DFT results

Q: What does HSE06 on a learned potential's paths give for S vacancy (V_S) diffusion in NbCrBa2S6 [C2/m] (ion charge: -2, path: the easiest)?
A: The migration barrier is 0.71 eV.

Q: What does CCSD(T) embedded in RPA+ give for Mn_i diffusion in bixbyite indium sesquioxide (+3 charge state, unpaired electrons: 4) (remark: r2SCAN's barrier changed by +0.40 eV from the smaller supercell to the larger, so it may not be converged in the cell's size; r2SCAN's value in the smaller cell, where this and the later corrections are taken, differs from the larger cell's by 0.40 eV; this method missed its lab check)?
A: The migration barrier (in all three dimensions) is 0.77 eV.